Simulation summary

We ran DD-RSH-CAM on Sr on the Al site (Sr_Al) in ordered Ga0.5Al0.5Sb (space group P-4m2, tetragonal) (ordered alloy) (remark: a further charge may be stable; this method missed its lab check) and found that its most positive thermodynamically stable charge state is 0.00 e and its lowest stable charge state is -1 e.